Simulation summary

Calculations on Pd$_2$Au$_3$Cu (space group #12) with HSE06 yield a density of states N(E) averaged over approximately E$_F$ ± 0.4 eV of 0.271 states/eV per atom.

With HSEsol, we obtain for Bi replacing Ir in Ca$_5$Ir$_3$O$_{12}$ (space group #189) (1 in 6) a density of states N(E) averaged over approximately E$_F$ ± 0.4 eV of 0.250 states/eV per atom.

With optB88-vdW, we obtain for HfSnPt2Se8 (space group C2/m) a density of states N(E) averaged over approximately E$_F$ ± 0.4 eV of 0.251 states/eV per atom.

With BLYP, we obtain for Co$_4$PtAl$_5$ (space group #123) a density of states N(E) averaged over approximately E$_F$ ± 0.4 eV of 0.421 states/eV per atom.

Calculations on a neutral Ir vacancy (site 1 of 3) in V2Ru3Ir3 (space group Pm) (32-atom cell) with r2SCAN yield a density of states N(E) averaged over approximately E$_F$ ± 0.4 eV of 0.900 states/eV per atom.

Calculations on a neutral H interstitial in La6RhSn2 (space group P31m) (27-atom cell) with HSE06 yield a density of states N(E) averaged over approximately E$_F$ ± 0.4 eV of 0.808 states/eV per atom.

With PBEsol+SOC, we obtain for L12 TiIr3 (space group Pm-3m) a density of states N(E) averaged over approximately E$_F$ ± 0.4 eV of 0.702 states/eV per atom.

With MVS, we obtain for a neutral Sn-site vacancy in YAl$_4$Sn (space group #216) (48-atom cell) a density of states N(E) averaged over approximately E$_F$ ± 0.4 eV of 0.524 states/eV per atom.

Calculations on a 2D form of WReS$_3$Se with PBEsol yield a density of states N(E) averaged over approximately E$_F$ ± 0.4 eV of 0.380 states/eV per atom.

Calculations on Au$_3$GaAl$_2$ (space group #11) with r2SCAN yield a density of states N(E) averaged over approximately E$_F$ ± 0.4 eV of 0.257 states/eV per atom.

With HSE06, we obtain for HfPd$_5$Al (space group #123) a density of states N(E) averaged over approximately E$_F$ ± 0.4 eV of 0.143 states/eV per atom.

Calculations on Sc$_3$HfSn$_2$C$_2$ (space group #156) with r2SCAN+SOC yield a density of states N(E) averaged over approximately E$_F$ ± 0.4 eV of 0.319 states/eV per atom.

Calculations on Sr$_2$MnFeO$_6$ (space group #123) with OFR2 yield a density of states N(E) averaged over approximately E$_F$ ± 0.4 eV of 0.219 states/eV per atom, a spin polarisation of the electronic states near the Fermi level of 3.06 % and a highest spin moment of any atom of 2.918 μB.

Calculations on MgCuO2 (space group Cmme) with PBEsol yield a density of states N(E) averaged over approximately E$_F$ ± 0.4 eV of 0.269 states/eV per atom.

With PBEsol, we obtain for Co replacing Ir in CaIrP (space group #198) (1 in 8) a density of states N(E) averaged over approximately E$_F$ ± 0.4 eV of 0.276 states/eV per atom.

With r2SCAN+SOC, we obtain for Sc8As4S3 (space group C2/m) a density of states N(E) averaged over approximately E$_F$ ± 0.4 eV of 0.409 states/eV per atom.

With WC, we obtain for Ca3ZnAl3Ge2 (space group P-62m) a density of states N(E) averaged over approximately E$_F$ ± 0.4 eV of 0.319 states/eV per atom.

With r2SCAN, we obtain for MnCo$_2$In (space group #225) a density of states N(E) averaged over approximately E$_F$ ± 0.4 eV of 0.870 states/eV per atom, a spin polarisation of the electronic states near the Fermi level of -47.36 % and a highest spin moment of any atom of 3.504 μB.

With r2SCAN, we obtain for Br replacing O in pyrite-type iridium dioxide (1 in 16) a density of states N(E) averaged over approximately E$_F$ ± 0.4 eV of 0.626 states/eV per atom.

Calculations on NbMo$_3$S$_4$Se$_4$ (space group #8) with BEEF-vdW yield a density of states N(E) averaged over approximately E$_F$ ± 0.4 eV of 0.329 states/eV per atom.

Calculations on As replacing P in LaIrCoP$_2$ (space group #119) (10% As) with vdW-DF-cx yield a density of states N(E) averaged over approximately E$_F$ ± 0.4 eV of 0.691 states/eV per atom.

Calculations on a neutral S vacancy in Y4Se3S (space group Pm-3m) (32-atom cell) with MS1 yield a density of states N(E) averaged over approximately E$_F$ ± 0.4 eV of 0.486 states/eV per atom.

With optB88-vdW, we obtain for neutral antisite Mg on the La sublattice in Mg$_2$LaAg (space group #216) (64-atom cell) a density of states N(E) averaged over approximately E$_F$ ± 0.4 eV of 0.653 states/eV per atom.

With r2SCAN+D3(BJ)-ATM, we obtain for CaScS$_2$ (space group #166) a density of states N(E) averaged over approximately E$_F$ ± 0.4 eV of 0.407 states/eV per atom.

With optPBE-vdW, we obtain for Sc substituting for Sn in RhSn2 (space group I4/mcm) (1 in 16) a density of states N(E) averaged over approximately E$_F$ ± 0.4 eV of 0.412 states/eV per atom.

Calculations on Ga substituting for Au (site 3 of 3) in Au5Ag (space group P-6m2) (5% Ga) with PBEsol (remark: doubtful: the k-mesh, or the interpolation on it, may be too coarse) yield a density of states N(E) averaged over approximately E$_F$ ± 0.4 eV of 0.324 states/eV per atom.

Calculations on Hf replacing Nb (14-fold site) in Nb$_3$N (space group #62) (1 in 24) with WC yield a density of states N(E) averaged over approximately E$_F$ ± 0.4 eV of 0.564 states/eV per atom.

Calculations on La replacing Zr in zirconium monosulfide (space group #129) (1 in 16) with vdW-DF3-opt2 yield a density of states N(E) averaged over approximately E$_F$ ± 0.4 eV of 0.600 states/eV per atom.

With PBEsol, we obtain for Fe$_5$Si$_3$ (space group #140) a density of states N(E) averaged over approximately E$_F$ ± 0.4 eV of 0.881 states/eV per atom, a spin polarisation of the electronic states near the Fermi level of -34.53 % and a highest spin moment of any atom of 1.868 μB. When Fe5Si3 (D8_8 (Mn5Si3 type), P63/mcm) is measured, the ordered moment is 1.55 μB (for Fe, 0 K, 6g site).

With r2SCAN, we obtain for Sn replacing Bi in Sr$_3$BiO$_6$ (space group #148) (1 in 4) a density of states N(E) averaged over approximately E$_F$ ± 0.4 eV of 1.154 states/eV per atom.

With r2SCAN-L, we obtain for Si substituting for Ga in Zr3Ru4Ga (space group R-3m) (1 in 4) a density of states N(E) averaged over approximately E$_F$ ± 0.4 eV of 0.365 states/eV per atom.

With PBEsol, we obtain for Cu replacing Si in PtGaSi (space group #216) (1 in 8) a density of states N(E) averaged over approximately E$_F$ ± 0.4 eV of 0.391 states/eV per atom.